First-principles data

GdBiO4 (space group C2/c) was studied in r²SCAN, where its electron mass (at 2° from c) equals 0.32 m_e, its electron mass (along b) equals 0.41 m_e and its electron mass (at 2° from the normal to the bc plane) equals 0.45 m_e.
Within r²SCAN, KBaSiO3(OH) (space group P2_1) is found to have a volume of 15 Å³/atom.
Within r²SCAN, FePtCu (space group P2_1/m) is found to have a resistivity times mean free path along worst axis of 12.7 ×10⁻¹⁶ Ω m² and a spin polarisation of current of 68 %.
Within r2SCAN+rVV10, Ba6TeS4 (space group Cmcm) is found to have a mean Bader basin volume (Ba) of 30.9 Å³, a mean Bader basin volume (Te) of 56.7 Å³ and a mean Bader basin volume (S) of 37.1 Å³.
Within r²SCAN, Mg2Cu4Ga3 (space group Cmce) is found to have a states at the Fermi level per eV per atom of its element (Cu 3d) of 0.10, a states at the Fermi level per eV per atom of its element (Ga 4s) of 0.089 and a states at the Fermi level per eV per atom of its element (Ga 4p) of 0.48.
Within r2SCAN+rVV10, TlSbH2F8 (space group C2/m) is found to have an electron mass (at 9° from c) of 0.80 m_e, an electron mass (along b) of 0.96 m_e and an electron mass (at 9° from the normal to the bc plane) of 1.1 m_e.
Within r2SCAN+U, NiRhO2 (space group Pmmm) is found to have a states at the Fermi level of 0.44 per eV per atom.
Within r²SCAN, Ca8IrSn2 (space group C2/m) is found to have a mean Bader basin volume (Ca) of 18.0 Å³, a mean Bader basin volume (Ir) of 67.7 Å³ and a mean Bader basin volume (Sn) of 62.0 Å³.
Ti2Pd3Cu2 (space group C2/m) was studied in r²SCAN, where its permittivity at 633 nm (ε1) equals 9.5 and its permittivity at 633 nm (ε2) equals 26.
BiMnO(AsO4) (space group P-1) was studied in r2SCAN+U, where its net moment equals 0.0 μB/atom.
LaCo5P2 (space group Immm) was studied in r²SCAN, where its interband ε2 (3 eV) equals 11 and its interband ε2 (5 eV) equals 6.9.
V2FeCo9 (space group P4/mmm) was studied in r²SCAN, where its states at the Fermi level per eV per atom of its element (V 3d) equals 0.39, its states at the Fermi level per eV per atom of its element (Fe 3d) equals 0.34 and its states at the Fermi level per eV per atom of its element (Co 3d) equals 0.90.
Within r²SCAN, TiNiPdPt (space group I-4m2) is found to have a mean Bader charge (Ti) of 1.57 e, a mean Bader charge (Ni) of -0.07 e, a mean Bader charge (Pd) of -0.53 e and a mean Bader charge (Pt) of -0.97 e.
Within r2SCAN+rVV10, Rb2HfSe3 (space group Cmcm) is found to have a quadrupole coupling size (Hf) of 637 MHz and a highest NQR line (Hf) of 124 MHz.
ScHf5N4 (space group C2/m) was studied in r²SCAN, where its energy of formation equals -1.6 eV/atom.
Ni5Cr(PO4)6 (space group R3) was studied in r2SCAN+U, where its hole mass (in the ab plane) equals 25 m_e.